Computed values

* Ge2Sb2Se5 (space group Cm): DFT (LDA) (remark: doubtful: it includes the strain energy of another functional's geometry) E_form -0.18 eV atom⁻¹
* trigonal TiMoN₂ (space group P3̄m1), P-3m1 order with 62% unlike pairs: DFT (r2SCAN) (remark: doubtful: it includes the strain energy of another functional's geometry) E_form -1.14 eV atom⁻¹
* cubic Y₂MgSe₄ (space group Fd3̄m): PET-OMAD-S (machine-learned potential) E_form -1.70 eV atom⁻¹
* tetragonal PtCoNiSi₆ (space group I4mm): DFT (PBE) E_form -0.43 eV atom⁻¹
* Ga2AlN3 (space group P63mc): WC E_form -1.07 eV atom⁻¹
* rhombohedral Ru₃NiSi₄ (space group R3): PET-OMat-S (machine-learned potential) E_form -0.60 eV atom⁻¹
* trigonal HgCd₃S₃Se (space group P3m1): PET-OMat-S (machine-learned potential) E_form -0.51 eV atom⁻¹
* HgBi2 (space group P6/mmm): PET-OMAD-S (machine-learned potential) E_form 0.03 eV atom⁻¹
* rhombohedral ordered InAs₀.₅Sb₀.₅ (space group R3m): PET-OMat-S (machine-learned potential) E_form -0.15 eV atom⁻¹
* Mg2Sn2GeO8 (space group C2/m): DFT (PBE) E_form -1.87 eV atom⁻¹
* monoclinic Sn₂GeSi₃N₈ (space group Pm): PET-OMat-S (machine-learned potential) E_form -0.42 eV atom⁻¹
* Ag2S (space group Pn-3m): PBE+D3 (remark: doubtful: it includes the strain energy of another functional's geometry) E_form -0.04 eV atom⁻¹; vs expt.: Ag2S (P21/c): formation enthalpy = -7.6 kcal/mol (298 K)